Computed values

C occupying the Si site at the junction of C49 TiSi2(010) with Si(001), 1.69 × 10¹⁴ atoms per square centimeter
functional: r2SCAN
remark: another sort of site lies lower; the contact is strongly strained; a lone dopant may differ; an idealized interface; this method failed its lab check
energy relative to the main interface site (in place of Si, in the interior of Si): 0.77 eV
energy relative to the main interface site (in place of Si, in the sixth atomic layer of Si): 0.76 eV
energy relative to the main interface site (in place of Si, in the third atomic layer of Si): 0.45 eV
energy relative to the main interface site (in place of Si, in the second atomic layer of Si): 0.26 eV
energy relative to the main interface site (in place of Si, in the first atomic layer of Si): 0.40 eV
energy relative to the main interface site (as an interstitial, in the interface): -0.57 eV

Pt-for-Mo substitution at the MoSi2/Si interface, MoSi2(110) ∥ Si(111), 1.95 × 10¹⁴ atoms per square centimeter
functional: HSE06
remark: another sort of site lies lower; a nearly equal site gives another shift; the contact is strongly strained; this method puts another site lower; a lone dopant may differ; an idealized interface; the same calculation in r2SCAN failed its lab check
energy relative to the main interface site (in place of Si, in the first atomic layer of MoSi2): -0.44 eV
energy relative to the main interface site (in place of Mo, in the second atomic layer of MoSi2): -0.08 eV
energy relative to the main interface site (in place of Mo, in the interior of MoSi2): 1.81 eV

substitutional Te on the P site at the In0.5Al0.5P/In0.5Ga0.5P(001) interface, 1.55 × 10¹⁴ atoms per square centimeter
functional: r2SCAN
energy relative to the main interface site (in place of P, in the interior of In0.5Ga0.5P): -0.04 eV
energy relative to the main interface site (in place of P, in the seventh atomic layer of In0.5Ga0.5P): -0.03 eV
energy relative to the main interface site (in place of P, in the third atomic layer of In0.5Ga0.5P): 0.00 eV
energy relative to the main interface site (in place of P, in the first atomic layer of In0.5Ga0.5P): 0.05 eV
energy relative to the main interface site (in place of P, in the second atomic layer of In0.5Al0.5P): 0.11 eV
energy relative to the main interface site (in place of P, in the interior of In0.5Al0.5P): 0.10 eV

Er3Si5(0001)/Si(111) contact with As dopant atoms on interfacial Si sites, 1.3 × 10¹⁴ atoms per square centimeter
functional: r2SCAN
remark: a lone dopant may differ; an idealized interface; this method failed its lab check
energy relative to the main interface site (in place of Si, in the interior of Si): 0.79 eV
energy relative to the main interface site (in place of Si, in the sixth atomic layer of Si): 0.77 eV
energy relative to the main interface site (in place of Si, in the third atomic layer of Si): 0.73 eV
energy relative to the main interface site (in place of Si, in the first atomic layer of Si): 0.20 eV
energy relative to the main interface site (in place of Si, in the second atomic layer of Er3Si5): 0.00 eV
energy relative to the main interface site (in place of Si, in the interior of Er3Si5): -0.57 eV

Ge in place of Si at the interface of Er3Si5(0001) on Si(111), 1.3×10¹⁴ per cm²
functional: HSE06
remark: an idealized interface; the same calculation in r2SCAN failed its lab check
energy relative to the main interface site (in place of Si, in the interior of Si): 0.14 eV
energy relative to the main interface site (in place of Si, in the third atomic layer of Si): 0.15 eV
energy relative to the main interface site (in place of Si, in the first atomic layer of Si): 0.00 eV
energy relative to the main interface site (in place of Si, in the second atomic layer of Er3Si5): 0.00 eV
energy relative to the main interface site (in place of Si, in the interior of Er3Si5): 0.00 eV

Bi in place of As or P at the interface of In0.5Al0.5As on InP(001), 1.43×10¹⁴ per cm²
functional: r2SCAN
energy relative to the main interface site (in place of P, in the interior of InP): 0.03 eV
energy relative to the main interface site (in place of P, in the sixth atomic layer of InP): 0.03 eV
energy relative to the main interface site (in place of P, in the fourth atomic layer of InP): 0.03 eV
energy relative to the main interface site (in place of P, in the second atomic layer of InP): 0.00 eV
energy relative to the main interface site (in place of As, in the first atomic layer of In0.5Al0.5As): 0.05 eV
energy relative to the main interface site (in place of As, in the interior of In0.5Al0.5As): 0.10 eV

PdSi(001)/Si(111) contact with As dopant atoms on interfacial Si sites, 1.3 × 10¹⁴ atoms per square centimeter
functional: r2SCAN
remark: an idealized interface; this method failed its lab check
energy relative to the main interface site (in place of Si, in the interior of PdSi): 0.76 eV

NiSi(010)/Si(001) contact with Sn dopant atoms on interfacial Si sites, 1.69 × 10¹⁴ atoms per square centimeter
functional: r2SCAN
remark: an idealized interface; this method failed its lab check
energy relative to the main interface site (in place of Si, in the interior of Si): 0.43 eV
energy relative to the main interface site (in place of Si, in the seventh atomic layer of Si): 0.42 eV
energy relative to the main interface site (in place of Si, in the third atomic layer of Si): 0.32 eV
energy relative to the main interface site (in place of Si, in the second atomic layer of Si): 0.25 eV
energy relative to the main interface site (in place of Si, in the first atomic layer of Si): 0.00 eV
energy relative to the main interface site (in place of Si, in the interior of NiSi): 0.86 eV